Simulation summary

The neutral S vacancy (next to 3 In) in a sheet of ordered In₀.₅Ga₀.₅S (simulation box of 36 atoms) was studied in HSE06 hybrid DFT (remark: doubtful), where its ionization potential equals 6.17 eV.
Within DFT (PBE), tetragonal BaPPd₂Sb (P4mm, #99) (remark: doubtful) is found to have a density of states N(E) averaged over approximately EF ± 0.4 eV of 0.410 states/eV per atom.